DFT results

[HISS + transition-state theory with r2SCAN prefactors] vacant O site in low-density amorphous InGaZnO4 (mass density 4.75 g/cm³), 168-atom sample no. 2 (remark: a learned potential made the glass; not checked against measurements): common logarithm of the defect's diffusion coefficient in cm² s⁻¹, charge state +2, 100 °C = -28.3, common logarithm of the defect's diffusion coefficient in cm² s⁻¹, charge state +2, 200 °C = -22.3, common logarithm of the defect's diffusion coefficient in cm² s⁻¹, charge state +2, 300 °C = -18.4, common logarithm of the defect's diffusion coefficient in cm² s⁻¹, charge state +2, 400 °C = -15.7
[HSE06 (relaxed in HSE06) + transition-state theory with r2SCAN prefactors] interstitial H in amorphous Ga-Zn oxide (Ga:Zn = 1:2), mean over samples (remark: a learned potential made the glass; the activation energy is too high, to judge by measurements): log10 of the effective defect diffusivity in cm²/s at 100 °C, Fermi level at the conduction band minimum, including trapping at charge -1 = -19.4, log10 of the effective defect diffusivity in cm²/s at 200 °C, Fermi level at the conduction band minimum, including trapping at charge -1 = -15.6, log10 of the effective defect diffusivity in cm²/s at 300 °C, Fermi level at the conduction band minimum, including trapping at charge -1 = -13.1, log10 of the effective defect diffusivity in cm²/s at 400 °C, Fermi level at the conduction band minimum, including trapping at charge -1 = -11.4
[HSE06 + transition-state theory with r2SCAN prefactors] H interstitial in amorphous Ga2O3, 180-atom sample no. 6 (remark: a learned potential made the glass; the activation energy is too high, to judge by measurements): common logarithm of the defect's diffusion coefficient in cm² s⁻¹, charge state +1, 100 °C = -23.2, common logarithm of the defect's diffusion coefficient in cm² s⁻¹, charge state +1, 200 °C = -18.7, common logarithm of the defect's diffusion coefficient in cm² s⁻¹, charge state +1, 300 °C = -15.8, common logarithm of the defect's diffusion coefficient in cm² s⁻¹, charge state +1, 400 °C = -13.7
[HSE06 + transition-state theory with r2SCAN prefactors] hydrogen interstitial defect in a-In-Ga-O, In/Ga = 1/1, mean over samples (remark: a learned potential made the glass; the activation energy is too high, to judge by measurements): log10 of the effective defect diffusivity in cm²/s at 100 °C, Fermi level at the conduction band minimum, including trapping at charge -1 = -20.2, log10 of the effective defect diffusivity in cm²/s at 200 °C, Fermi level at the conduction band minimum, including trapping at charge -1 = -16.1, log10 of the effective defect diffusivity in cm²/s at 300 °C, Fermi level at the conduction band minimum, including trapping at charge -1 = -13.5, log10 of the effective defect diffusivity in cm²/s at 400 °C, Fermi level at the conduction band minimum, including trapping at charge -1 = -11.6
[HISS + transition-state theory with r2SCAN prefactors] V_O in a-In-Ga-Zn-O (In:Ga:Zn = 1:1:2), 162-atom sample no. 3 (remark: a learned potential made the glass; not checked against measurements): common logarithm of the defect's diffusion coefficient in cm² s⁻¹, charge state +2, 100 °C = -24.6, common logarithm of the defect's diffusion coefficient in cm² s⁻¹, charge state +2, 200 °C = -19.2, common logarithm of the defect's diffusion coefficient in cm² s⁻¹, charge state +2, 300 °C = -15.7, common logarithm of the defect's diffusion coefficient in cm² s⁻¹, charge state +2, 400 °C = -13.3
[DD-PBE0 + transition-state theory with r2SCAN prefactors] interstitial H in amorphous Ga-Zn oxide (Ga:Zn = 2:1), 168-atom sample no. 1 (remark: a learned potential made the glass; the activation energy is too high, to judge by measurements): common logarithm of the defect's diffusion coefficient in cm² s⁻¹, charge state +1, 100 °C = -18.2, common logarithm of the defect's diffusion coefficient in cm² s⁻¹, charge state +1, 200 °C = -14.4, common logarithm of the defect's diffusion coefficient in cm² s⁻¹, charge state +1, 300 °C = -12.0, common logarithm of the defect's diffusion coefficient in cm² s⁻¹, charge state +1, 400 °C = -10.3
[HSE06 (relaxed in HSE06) + transition-state theory with r2SCAN prefactors] interstitial H in amorphous In-Ga-Zn oxide (In:Ga:Zn = 5:1:6), 162-atom sample no. 1 (remark: a learned potential made the glass; the activation energy is too high, to judge by measurements): common logarithm of the defect's diffusion coefficient in cm² s⁻¹, charge state +1, 100 °C = -15.9, common logarithm of the defect's diffusion coefficient in cm² s⁻¹, charge state +1, 200 °C = -12.8, common logarithm of the defect's diffusion coefficient in cm² s⁻¹, charge state +1, 300 °C = -10.8, common logarithm of the defect's diffusion coefficient in cm² s⁻¹, charge state +1, 400 °C = -9.3
[HSE06 (relaxed in HSE06) + transition-state theory with r2SCAN prefactors] vacant O site in amorphous In–Ga oxide (In:Ga = 1:5), 180-atom sample no. 7 (remark: a learned potential made the glass; not checked against measurements): log10 of the effective defect diffusivity in cm²/s at 100 °C, Fermi level at the conduction band minimum, including trapping at charge 0 = -20.0, log10 of the effective defect diffusivity in cm²/s at 200 °C, Fermi level at the conduction band minimum, including trapping at charge 0 = -16.2, log10 of the effective defect diffusivity in cm²/s at 300 °C, Fermi level at the conduction band minimum, including trapping at charge 0 = -13.8, log10 of the effective defect diffusivity in cm²/s at 400 °C, Fermi level at the conduction band minimum, including trapping at charge 0 = -12.2
[HSE06 + transition-state theory with r2SCAN prefactors] hydrogen interstitial defect in a-Ga-Zn-O, Ga/Zn = 1/1, 162-atom sample no. 6 (remark: a learned potential made the glass; the activation energy is too high, to judge by measurements): common logarithm of the defect's diffusion coefficient in cm² s⁻¹, charge state +1, 100 °C = -17.8, common logarithm of the defect's diffusion coefficient in cm² s⁻¹, charge state +1, 200 °C = -14.5, common logarithm of the defect's diffusion coefficient in cm² s⁻¹, charge state +1, 300 °C = -12.3, common logarithm of the defect's diffusion coefficient in cm² s⁻¹, charge state +1, 400 °C = -10.8
[r2SCAN + transition-state theory] V_O in a-In-Ga-Zn-O (In:Ga:Zn = 1:4:1), 174-atom sample no. 8 (remark: a learned potential made the glass; not checked against measurements): log10 of the effective defect diffusivity in cm²/s at 100 °C, Fermi level at the conduction band minimum, including trapping at charge 0 = -16.1, log10 of the effective defect diffusivity in cm²/s at 200 °C, Fermi level at the conduction band minimum, including trapping at charge 0 = -13.1, log10 of the effective defect diffusivity in cm²/s at 300 °C, Fermi level at the conduction band minimum, including trapping at charge 0 = -11.1, log10 of the effective defect diffusivity in cm²/s at 400 °C, Fermi level at the conduction band minimum, including trapping at charge 0 = -9.7
[HISS + transition-state theory with r2SCAN prefactors] interstitial hydrogen in amorphous indium gallium zinc oxide (In:Ga:Zn = 1:2:1), 171-atom sample no. 6 (remark: a learned potential made the glass; the activation energy is too high, to judge by measurements): common logarithm of the defect's diffusion coefficient in cm² s⁻¹, charge state +1, 100 °C = -19.4, common logarithm of the defect's diffusion coefficient in cm² s⁻¹, charge state +1, 200 °C = -15.6, common logarithm of the defect's diffusion coefficient in cm² s⁻¹, charge state +1, 300 °C = -13.1, common logarithm of the defect's diffusion coefficient in cm² s⁻¹, charge state +1, 400 °C = -11.4
[DD-PBE0 + transition-state theory with r2SCAN prefactors] interstitial H in amorphous Ga-Zn oxide (Ga:Zn = 5:1), 174-atom sample no. 7 (remark: a learned potential made the glass; the activation energy is too high, to judge by measurements): common logarithm of the defect's diffusion coefficient in cm² s⁻¹, charge state +1, 100 °C = -17.3, common logarithm of the defect's diffusion coefficient in cm² s⁻¹, charge state +1, 200 °C = -13.9, common logarithm of the defect's diffusion coefficient in cm² s⁻¹, charge state +1, 300 °C = -11.8, common logarithm of the defect's diffusion coefficient in cm² s⁻¹, charge state +1, 400 °C = -10.3
[DD-PBE0 + transition-state theory with r2SCAN prefactors] interstitial hydrogen in amorphous indium gallium zinc oxide (In:Ga:Zn = 2:1:3), 162-atom sample no. 7 (remark: a learned potential made the glass; the activation energy is too high, to judge by measurements): log10 of the effective defect diffusivity in cm²/s at 100 °C, Fermi level at the conduction band minimum, including trapping at charge -1 = -22.3, log10 of the effective defect diffusivity in cm²/s at 200 °C, Fermi level at the conduction band minimum, including trapping at charge -1 = -17.7, log10 of the effective defect diffusivity in cm²/s at 300 °C, Fermi level at the conduction band minimum, including trapping at charge -1 = -14.7, log10 of the effective defect diffusivity in cm²/s at 400 °C, Fermi level at the conduction band minimum, including trapping at charge -1 = -12.6
[DD-PBE0 + transition-state theory with r2SCAN prefactors] an O vacancy in amorphous In-Ga-Zn oxide (In:Ga:Zn = 1:3:2), 168-atom sample no. 4 (remark: a learned potential made the glass; not checked against measurements; corrected for the glass's own relaxation): log10 of the effective defect diffusivity in cm²/s at 100 °C, Fermi level at the conduction band minimum, including trapping at charge 0 = -38.6, log10 of the effective defect diffusivity in cm²/s at 200 °C, Fermi level at the conduction band minimum, including trapping at charge 0 = -30.5, log10 of the effective defect diffusivity in cm²/s at 300 °C, Fermi level at the conduction band minimum, including trapping at charge 0 = -25.3, log10 of the effective defect diffusivity in cm²/s at 400 °C, Fermi level at the conduction band minimum, including trapping at charge 0 = -21.5
[HSE06 (relaxed in HSE06) + transition-state theory with r2SCAN prefactors] V_O in a-In-Ga-Zn-O (In:Ga:Zn = 3:1:2), 168-atom sample no. 5 (remark: a learned potential made the glass; not checked against measurements; the highest saddle's energy is only estimated): log10 of the effective defect diffusivity in cm²/s at 100 °C, Fermi level at the conduction band minimum, including trapping at charge 0 = -16.5, log10 of the effective defect diffusivity in cm²/s at 200 °C, Fermi level at the conduction band minimum, including trapping at charge 0 = -13.1, log10 of the effective defect diffusivity in cm²/s at 300 °C, Fermi level at the conduction band minimum, including trapping at charge 0 = -10.9, log10 of the effective defect diffusivity in cm²/s at 400 °C, Fermi level at the conduction band minimum, including trapping at charge 0 = -9.5
[r2SCAN + transition-state theory] interstitial hydrogen in amorphous indium gallium zinc oxide (In:Ga:Zn = 2:1:1), mean over samples (remark: a learned potential made the glass; the activation energy is too high, to judge by measurements): common logarithm of the defect's diffusion coefficient in cm² s⁻¹, charge state +1, 100 °C = -18.3, common logarithm of the defect's diffusion coefficient in cm² s⁻¹, charge state +1, 200 °C = -14.7, common logarithm of the defect's diffusion coefficient in cm² s⁻¹, charge state +1, 300 °C = -12.4, common logarithm of the defect's diffusion coefficient in cm² s⁻¹, charge state +1, 400 °C = -10.8
[HISS + transition-state theory with r2SCAN prefactors] an O vacancy in amorphous In-Ga-Zn oxide (In:Ga:Zn = 2:3:1), 174-atom sample no. 1 (remark: a learned potential made the glass; not checked against measurements): log10 of the effective defect diffusivity in cm²/s at 100 °C, Fermi level at the conduction band minimum, including trapping at charge 0 = -27.7, log10 of the effective defect diffusivity in cm²/s at 200 °C, Fermi level at the conduction band minimum, including trapping at charge 0 = -22.0, log10 of the effective defect diffusivity in cm²/s at 300 °C, Fermi level at the conduction band minimum, including trapping at charge 0 = -18.2, log10 of the effective defect diffusivity in cm²/s at 400 °C, Fermi level at the conduction band minimum, including trapping at charge 0 = -15.6
[HSE06 (relaxed in HSE06) + transition-state theory with r2SCAN prefactors] vacant O site in amorphous In–Ga oxide (In:Ga = 3:1), 180-atom sample no. 6 (remark: a learned potential made the glass; not checked against measurements; corrected for the glass's own relaxation): common logarithm of the defect's diffusion coefficient in cm² s⁻¹, charge state +2, 100 °C = -17.8, common logarithm of the defect's diffusion coefficient in cm² s⁻¹, charge state +2, 200 °C = -14.2, common logarithm of the defect's diffusion coefficient in cm² s⁻¹, charge state +2, 300 °C = -11.8, common logarithm of the defect's diffusion coefficient in cm² s⁻¹, charge state +2, 400 °C = -10.1
[HSE06 + transition-state theory with r2SCAN prefactors] hydrogen interstitial defect in a-In-Zn-O, In/Zn = 2/1, 168-atom sample no. 1 (remark: a learned potential made the glass; the activation energy is too high, to judge by measurements): common logarithm of the defect's diffusion coefficient in cm² s⁻¹, charge state +1, 100 °C = -18.0, common logarithm of the defect's diffusion coefficient in cm² s⁻¹, charge state +1, 200 °C = -14.2, common logarithm of the defect's diffusion coefficient in cm² s⁻¹, charge state +1, 300 °C = -11.8, common logarithm of the defect's diffusion coefficient in cm² s⁻¹, charge state +1, 400 °C = -10.2
[DD-PBE0 + transition-state theory with r2SCAN prefactors] V_O in a-In-Ga-Zn-O (In:Ga:Zn = 3:1:1), 168-atom sample no. 2 (remark: a learned potential made the glass; not checked against measurements): common logarithm of the defect's diffusion coefficient in cm² s⁻¹, charge state +2, 100 °C = -23.5, common logarithm of the defect's diffusion coefficient in cm² s⁻¹, charge state +2, 200 °C = -18.8, common logarithm of the defect's diffusion coefficient in cm² s⁻¹, charge state +2, 300 °C = -15.8, common logarithm of the defect's diffusion coefficient in cm² s⁻¹, charge state +2, 400 °C = -13.7
[DD-PBE0 + transition-state theory with r2SCAN prefactors] V_O in a-In-Ga-Zn-O (In:Ga:Zn = 3:2:1), mean over samples (remark: a learned potential made the glass; not checked against measurements): log10 of the effective defect diffusivity in cm²/s at 100 °C, Fermi level at the conduction band minimum, including trapping at charge 0 = -24.4, log10 of the effective defect diffusivity in cm²/s at 200 °C, Fermi level at the conduction band minimum, including trapping at charge 0 = -19.3, log10 of the effective defect diffusivity in cm²/s at 300 °C, Fermi level at the conduction band minimum, including trapping at charge 0 = -16.0, log10 of the effective defect diffusivity in cm²/s at 400 °C, Fermi level at the conduction band minimum, including trapping at charge 0 = -13.7
[HSE06 + transition-state theory with r2SCAN prefactors] vacant O site in amorphous In–Zn oxide (In:Zn = 1:3), 153-atom sample no. 6 (remark: a learned potential made the glass; not checked against measurements; corrected for the glass's own relaxation): common logarithm of the defect's diffusion coefficient in cm² s⁻¹, charge state +2, 100 °C = -19.2, common logarithm of the defect's diffusion coefficient in cm² s⁻¹, charge state +2, 200 °C = -15.1, common logarithm of the defect's diffusion coefficient in cm² s⁻¹, charge state +2, 300 °C = -12.5, common logarithm of the defect's diffusion coefficient in cm² s⁻¹, charge state +2, 400 °C = -10.8